Calculated properties

r²SCAN+rVV10 predicts that initially bare Ag(111), after adsorbing 20.8 Cl per nm² (0.86 nm² cell) (remark: a rebuilt layer, which a real surface needn't reach) has a mean Bader charge before modification of surface Ag bonded to 3 Cl of the added atoms of 0.02 e, a post-modification mean Bader charge of surface Ag bound to 3 added Cl of 0.30 e, an average initial length of the Ag–Ag back bonds left unbroken by the modification, for surface Ag atoms that bond to 3 added Cl of 2.880 Å and an average length of the unbroken Ag–Ag back bonds after surface modification, for surface Ag atoms with 3 added Cl attached of 2.873 Å.
r²SCAN+rVV10 gives hydroxylated anatase TiO2(001), with 4.7 terminal OH per nm², after adsorbing 1.6 HF per nm² (1.28 nm² cell) (remark: a rebuilt layer, which a real surface needn't reach) a mean Bader charge before modification of surface Ti bonded to 1 F of the added atoms of 2.32 e, a post-modification mean Bader charge of surface Ti bound to 1 added F of 2.37 e, an initial mean bond distance to back-bonded O neighbors, intact bonds, for surface Ti that takes up 1 added F of 1.882 Å and a mean Ti–O back-bond length after modification, intact back bonds of surface Ti bonded to 1 added F of 1.937 Å.
r²SCAN+rVV10 gives initially bare CoSi2(111), ending in a Si-Co-Si trilayer, after adsorbing 24.6 F per nm² (A = 1.10 nm² per surface cell) (remark: a rebuilt layer, which a real surface needn't reach) a mean Bader charge before the modification, lifted surface Si bonded to 3 F of the added atoms of 0.41 e, a mean Bader charge after the modification, lifted surface Si bonded to 3 F of the added atoms of 2.47 e, an average length of the intact Si–Co back bonds before surface modification (lifted surface Si bonded to 3 added F) of 2.265 Å and a mean bond length after surface treatment for the retained back bonds to cobalt of a lifted surface silicon atom binding 3 added F of 2.230 Å.
r²SCAN+rVV10 predicts that GaN(0001) after 3.8 HF per nm² adsorb on a surface having three Ga–OH and one Ga–H₂O per four top-layer Ga atoms (A = 1.05 nm² per surface cell) (remark: a rebuilt layer, which a real surface needn't reach; the polar slab has an unscreened field; the starting surface has a lower form) has a mean Bader charge before modification of surface N bonded to 1 H of the added atoms of -1.66 e, a post-modification mean Bader charge of surface N bound to 1 added H of -1.51 e, an initial mean bond distance to back-bonded Ga neighbors, intact bonds, for surface N that takes up 1 added H of 1.945 Å and a mean N–Ga back-bond length after modification, intact back bonds of surface N bonded to 1 added H of 1.939 Å.
r²SCAN+rVV10 predicts that restructured clean β-Ga₂O₃(010) after a surface uptake of 7.3 HBr nm⁻² (A = 1.37 nm² per surface cell) (remark: a rebuilt layer, which a real surface needn't reach) has a mean Bader charge before the modification, lifted surface Ga bonded to 3 Br of the added atoms of 1.88 e and a mean Bader charge after the modification, lifted surface Ga bonded to 3 Br of the added atoms of 1.52 e.
r²SCAN+rVV10 predicts that Br-adsorbed Au(100) (θ = 11.9 Br/nm², initially adsorbate-free surface) (A = 1.34 nm² per surface cell) (remark: a rebuilt layer, which a real surface needn't reach) has a mean Bader charge before modification of surface Au bonded to 1 Br of the added atoms of -0.02 e, a post-modification mean Bader charge of surface Au bound to 1 added Br of 0.11 e, an average initial length of the Au–Au back bonds left unbroken by the modification, for surface Au atoms that bond to 1 added Br of 2.893 Å and an average length of the unbroken Au–Au back bonds after surface modification, for surface Au atoms with 1 added Br attached of 2.879 Å.
r²SCAN+rVV10 gives initially bare Mo(100), after adsorbing 20.2 Cl per nm² (0.79 nm² cell) (remark: a rebuilt layer, which a real surface needn't reach; r2SCAN+rVV10's magnetism here may be an artefact) a mean Bader charge before modification of surface Mo bonded to 1 Cl of the added atoms of 0.05 e, a post-modification mean Bader charge of surface Mo bound to 1 added Cl of 0.29 e, an average initial length of the Mo–Mo back bonds left unbroken by the modification, for surface Mo atoms that bond to 1 added Cl of 2.707 Å and an average length of the unbroken Mo–Mo back bonds after surface modification, for surface Mo atoms with 1 added Cl attached of 2.699 Å.
r²SCAN+rVV10 predicts that aminated monoclinic HfO2(001), with 3.8 bridging NH2 and 3.8 bridging OH per nm², after adsorbing 5.7 HF per nm² (1.05 nm² cell) (remark: a rebuilt layer, which a real surface needn't reach; the starting surface has a lower form) has a mean Bader charge before modification of surface Hf bonded to 1 F of the added atoms of 2.70 e, a post-modification mean Bader charge of surface Hf bound to 1 added F of 2.75 e, an initial mean bond distance to back-bonded O neighbors, intact bonds, for surface Hf that takes up 1 added F of 2.155 Å and a mean Hf–O back-bond length after modification, intact back bonds of surface Hf bonded to 1 added F of 2.129 Å.
r²SCAN+rVV10 predicts that Cl-adsorbed Pt(110) (θ = 18.4 Cl/nm², initially adsorbate-free surface) (A = 0.87 nm² per surface cell) (remark: a rebuilt layer, which a real surface needn't reach; its electronic state is in doubt; r2SCAN+rVV10's magnetism here may be an artefact) has a mean Bader charge before the modification, lifted surface Pt bonded to 4 Cl of the added atoms of -0.03 e, a mean Bader charge after the modification, lifted surface Pt bonded to 4 Cl of the added atoms of 0.63 e, a mean interatomic distance r(Pt–Pt) in the intact back bonds before the surface is modified, for a lifted surface Pt that goes on to bind 4 added Cl of 2.775 Å and an average length of the intact Pt–Pt back bonds after surface modification, for a lifted surface Pt bonded to 4 added Cl of 3.379 Å.
r²SCAN+rVV10 predicts that Al₂O₃ (amorphous, OH-terminated, rearranged) with Br substituted for OH at an areal density of 3.6 nm⁻² (A = 1.11 nm² per surface cell) (remark: a rebuilt layer, which a real surface needn't reach; one patch of a glass that a learned potential made) has a mean Bader charge before modification of surface Al bonded to 1 Br of the added atoms of 2.58 e, a post-modification mean Bader charge of surface Al bound to 1 added Br of 2.54 e, an initial mean bond distance to back-bonded O neighbors, intact bonds, for surface Al that takes up 1 added Br of 1.821 Å and a mean Al–O back-bond length after modification, intact back bonds of surface Al bonded to 1 added Br of 1.847 Å.
r²SCAN+rVV10 predicts that Br-adsorbed Ru(0001) (θ = 1.3 Br/nm², initially adsorbate-free surface) (A = 0.76 nm² per surface cell) has a mean Bader charge before modification of surface Ru bonded to 1 Br of the added atoms of -0.06 e, a post-modification mean Bader charge of surface Ru bound to 1 added Br of 0.04 e, an average initial length of the Ru–Ru back bonds left unbroken by the modification, for surface Ru atoms that bond to 1 added Br of 2.656 Å and an average length of the unbroken Ru–Ru back bonds after surface modification, for surface Ru atoms with 1 added Br attached of 2.673 Å.
r²SCAN+rVV10 gives initially bare Cu(100), after adsorbing 15.8 Cl per nm² (1.01 nm² cell) (remark: a rebuilt layer, which a real surface needn't reach) a mean Bader charge before the modification, lifted surface Cu bonded to 3 Cl of the added atoms of -0.02 e, a mean Bader charge after the modification, lifted surface Cu bonded to 3 Cl of the added atoms of 0.67 e, a mean interatomic distance r(Cu–Cu) in the intact back bonds before the surface is modified, for a lifted surface Cu that goes on to bind 3 added Cl of 2.518 Å and an average length of the intact Cu–Cu back bonds after surface modification, for a lifted surface Cu bonded to 3 added Cl of 2.608 Å.
r²SCAN+rVV10 predicts that F-adsorbed Al(110) (θ = 26.7 F/nm², initially adsorbate-free surface) (A = 0.90 nm² per surface cell) (remark: a rebuilt layer, which a real surface needn't reach) has a mean Bader charge before the modification, lifted surface Al bonded to 6 F of the added atoms of -0.07 e, a mean interatomic distance r(Al–Al) in the intact back bonds before the surface is modified, for a lifted surface Al that goes on to bind 6 added F of 2.820 Å and an average length of the intact Al–Al back bonds after surface modification, for a lifted surface Al bonded to 6 added F of 2.820 Å.
r²SCAN+rVV10 gives hydroxylated wurtzite ZnO(0001), with 5.6 bridging OH per nm², after adsorbing 0.9 HCl per nm² (1.08 nm² cell) (remark: a rebuilt layer, which a real surface needn't reach; the polar slab has an unscreened field) a mean Bader charge before modification of surface O bonded to 1 H of the added atoms of -1.25 e, a post-modification mean Bader charge of surface O bound to 1 added H of -1.27 e, an initial mean bond distance to back-bonded Zn neighbors, intact bonds, for surface O that takes up 1 added H of 2.091 Å and a mean O–Zn back-bond length after modification, intact back bonds of surface O bonded to 1 added H of 2.010 Å.
r²SCAN+rVV10 gives initially clean TiN(100) with 2.8 nm⁻² of N replaced, each by 3 F (A = 0.71 nm² per surface cell) (remark: a rebuilt layer, which a real surface needn't reach) a mean Bader charge before the modification, lifted surface Ti bonded to 4 F of the added atoms of 1.84 e and a mean Bader charge after the modification, lifted surface Ti bonded to 4 F of the added atoms of 1.99 e.
r²SCAN+rVV10 predicts that a rearranged form of amorphous Si3N4 with NH2 and NH, after adsorbing 6.9 HF per nm² (1.16 nm² cell) (remark: a rebuilt layer, which a real surface needn't reach; one patch of a glass that a learned potential made) has a mean Bader charge before modification of surface Si bonded to 1 F of the added atoms of 3.21 e, a post-modification mean Bader charge of surface Si bound to 1 added F of 3.26 e, an initial mean bond distance to back-bonded N neighbors, intact bonds, for surface Si that takes up 1 added F of 1.716 Å and a mean Si–N back-bond length after modification, intact back bonds of surface Si bonded to 1 added F of 1.715 Å.